Within LAK on r2SCAN geometries, an O atom (bonded to 2 In and 1 Ga; 2.17 Å from the defect) at an O vacancy holding two H (charge +2; as one H on metal and a hydroxyl; the missing O was bonded to 2 In and 1 Ga; nearest metals Ga at 1.8 Å, In at 2.1 Å, In at 2.5 Å, Ga at 2.9 Å and Zn at 3.1 Å) in amorphous In-Ga-Zn oxide (In:Ga:Zn = 2:3:1) (remark: such values missed their lab check; a learned potential made the glass) is found to have a ¹⁷O C_Q of 4.49 MHz. Within LAK on r2SCAN geometries, an O atom (bonded to 3 Ga; 2.77 Å from the defect) at an O vacancy holding one H (charge -1; as H on metal; the missing O was bonded to 1 In, 1 Ga and 1 Zn; nearest metals Ga at 1.7 Å, In at 2.0 Å, Zn at 2.2 Å, Ga at 3.2 Å and Ga at 3.7 Å) in amorphous In-Ga-Zn oxide (In:Ga:Zn = 1:4:1) (remark: such values missed their lab check; a learned potential made the glass; metals trap two of the electrons, and in HSE06 such forms are almost never as stable as charge +1) is found to have a ¹⁷O C_Q of 5.36 MHz. An O atom (bonded to 1 In, 2 Ga and 1 Zn at 1.88 to 2.46 Å) in amorphous oxide with a metal composition of In:Ga:Zn = 1:2:1 (defect-free quenched configuration #5) was studied in r2SCAN with semicore states (remark: such values missed their lab check; a learned potential made the glass), where its ¹⁷O C_Q equals -2.17 MHz. An O atom (bonded to 3 In; 2.44 Å from the defect) at an O vacancy holding one H (charge -1; as H on metal; the missing O was bonded to 4 In; nearest metals In at 1.8 Å, In at 1.9 Å, In at 2.1 Å, In at 2.8 Å and Ga at 3.7 Å) in amorphous oxide with a metal composition of In:Ga:Zn = 5:1:3 was studied in r²SCAN (remark: such values missed their lab check; a learned potential made the glass; it may ionize in a larger cell; metals trap two of the electrons, and in HSE06 such forms are almost never as stable as charge +1), where its ¹⁷O C_Q equals 5.10 MHz and its electric-field-gradient (EFG) asymmetry η equals 0.10. Within HSE06 on r2SCAN geometries, an O atom (bonded to 4 In; 3.65 Å from the defect) (the higher in coupling of 2 such) at interstitial H (charge -1; as a hydroxyl; nearest metals In at 2.5 Å, In at 2.6 Å, In at 2.6 Å, In at 2.7 Å and In at 3.0 Å) in a-In<sub>2</sub>O<sub>3</sub> (remark: such values missed their lab check; a learned potential made the glass; it may ionize in a larger cell; metals trap two of the electrons, and in HSE06 such forms are almost never as stable as charge +1; includes a lasting rearrangement of the glass) is found to have a ¹⁷O C_Q of 1.86 MHz. Within r²SCAN, an O atom (bonded to 3 In and 1 Zn; 2.90 Å from the defect) at interstitial H (charge +1; as a hydroxyl; nearest metals In at 2.6 Å, In at 2.6 Å, In at 2.6 Å, In at 2.8 Å and Zn at 2.8 Å) in a-InZnO (In:Zn = 5:1) (remark: such values missed their lab check; a learned potential made the glass; includes a lasting rearrangement of the glass) is found to have a ¹⁷O C_Q of 2.55 MHz and an electric-field-gradient (EFG) asymmetry η of 0.88. Within LAK on r2SCAN geometries, an O atom (bonded to 3 In and 1 Zn at 2.00 to 2.31 Å) in a-InZnO (In:Zn = 1:1) (defect-free quenched configuration #7) (remark: such values missed their lab check; a learned potential made the glass) is found to have a ¹⁷O C_Q of 2.75 MHz. Within LAK on r2SCAN geometries, an O atom (bonded to 2 Ga and 1 Zn; 3.57 Å from the defect) at interstitial H (charge +1; as a hydroxyl; nearest metals Zn at 2.4 Å, Zn at 2.5 Å, Ga at 2.6 Å, Zn at 2.7 Å and Ga at 3.0 Å) in a-GaZnO (Ga:Zn = 2:1) (remark: such values missed their lab check; a learned potential made the glass; includes a lasting rearrangement of the glass; the sign means little, as η is near 1) is found to have a ¹⁷O C_Q of -4.91 MHz. Within r2SCAN with semicore states, an O atom (bonded to 1 Ga and 2 Zn at 1.80 to 1.94 Å) in a-GaZnO (Ga:Zn = 1:1) (defect-free quenched configuration #6) (remark: such values missed their lab check; a learned potential made the glass; the sign means little, as η is near 1) is found to have a ¹⁷O C_Q of 3.93 MHz. Within r²SCAN, an O atom (bonded to 1 In, 1 Ga and 2 Zn; 3.32 Å from the defect) at interstitial H (charge +1; as a hydroxyl; nearest metals In at 2.6 Å, Zn at 2.7 Å, In at 2.7 Å, Ga at 2.7 Å and In at 3.0 Å) in amorphous In-Ga-Zn oxide (In:Ga:Zn = 2:1:2) (remark: such values missed their lab check; a learned potential made the glass; the sign means little, as η is near 1) is found to have a ¹⁷O C_Q of 3.74 MHz and an electric-field-gradient (EFG) asymmetry η of 1. An O atom (bonded to 2 In and 2 Zn; 2.67 Å from the defect) at an O vacancy holding two H (charge 0; as two H on metals; the missing O was bonded to 4 In; nearest metals In at 2.2 Å, In at 2.3 Å, In at 2.4 Å, In at 2.8 Å and Zn at 3.0 Å) in amorphous In-Ga-Zn oxide (In:Ga:Zn = 2:1:3) was studied in r²SCAN (remark: such values missed their lab check; a learned potential made the glass), where its ¹⁷O C_Q equals -1.61 MHz and its electric-field-gradient (EFG) asymmetry η equals 0.73. An O atom (bonded to 2 In and 1 Ga; 3.10 Å from the defect) at an O vacancy holding one H (charge +1; as H on metal; the missing O was bonded to 1 In and 2 Ga; nearest metals Ga at 1.8 Å, Ga at 2.0 Å, In at 2.6 Å, In at 3.3 Å and In at 3.3 Å) in a-InGaO (In:Ga = 2:1) was studied in LAK on r2SCAN geometries (remark: such values missed their lab check; a learned potential made the glass), where its ¹⁷O C_Q equals 4.76 MHz.